DFT results

| crystal | system | functional | remark | result |
|---|---|---|---|---|
| clean monoclinic HfO2(-111) slab | N atom (bonded to H, C and Si, and to Hf of the surface; donating an H bond to O; one of 2 alike) of intact adsorbed SiH2(NHtBu)2, 0.76 nm⁻² coverage | r2SCAN ΔSCF on r2SCAN+rVV10 geometries | its lab check passed, but had no case like this; at best metastable, as a reacted form is lower | N 1s BE (vs. E_vac of the adsorbate-free surface, one-point calibration to experiment) 403.39 eV |
| β-Si3N4(0001) with 6.0 NH2 and 6.0 NH per nm² | N atom (in Cl4H3N2Si2; bonded to 2 H and N; donating an H bond to N) of the adsorbed product of the step N-Si(SiCl3)Cl2* + N2H4 → N-Si(SiCl3)Cl(NHNH2)* + HCl (earlier: Si2Cl6 binds at N-H and loses Cl as HCl; SiCl3 = trichlorosilyl), coverage 0.67 per nm² | PBEsol ΔSCF on r2SCAN+rVV10 geometries | its lab check passed, but had no case like this; the product may have lower forms | N 1s BE (vs. E_vac of the adsorbate-free surface, one-point calibration to experiment) 404.27 eV; N 1s relative binding energy (substrate line set to zero) 3.72 eV |
| clean AlN(10-10) slab | surface N atom (bonded to 3 Al, and to W of the adsorbate; 0.1 Å above the adsorbate-free surface's top heavy atom; one of 2 alike) beside reacted W(NtBu)2(NMe2)2 (split into C10H24N3W (on Al and N) and C2H6N (on Al)), 0.59 nm⁻² coverage | r2SCAN ΔSCF on r2SCAN+rVV10 geometries | its lab check passed, but had no case like this; other products may be lower | N 1s BE (vs. E_vac of the adsorbate-free surface, one-point calibration to experiment) 401.30 eV; N 1s relative binding energy (substrate line set to zero) 0.19 eV; initial-state contribution to the substrate-referenced nitrogen 1s binding-energy shift 0.49 eV; N 1s final-state shift vs. the substrate line -0.30 eV |
| clean GaN(10-10) slab | surface N atom (bonded to 3 Ga, and to Si of the adsorbate; 0.1 Å above the adsorbate-free surface's top heavy atom) beside reacted SiH2I2 (split into H2ISi (on Ga and N) and I (on Ga)), 1.01 nm⁻² coverage | PBEsol ΔSCF on r2SCAN+rVV10 geometries | its lab check passed, but had no case like this; other products may be lower | N 1s BE (vs. E_vac of the adsorbate-free surface, one-point calibration to experiment) 402.82 eV; N 1s relative binding energy (substrate line set to zero) 0.74 eV |
| α-cristobalite SiO2(101) slab with single (Q3) silanols at a coverage of 4.9 nm⁻² | N atom (in a molecule with no bond to the surface; bonded to 2 C and Zr; one of 4 alike) of intact adsorbed Zr(NEtMe)4, 0.61 nm⁻² coverage | r2SCAN ΔSCF on r2SCAN+rVV10 geometries | its lab check passed, but had no case like this; at best metastable, as a reacted form is lower | N 1s BE (vs. E_vac of the adsorbate-free surface, one-point calibration to experiment) 402.93 eV |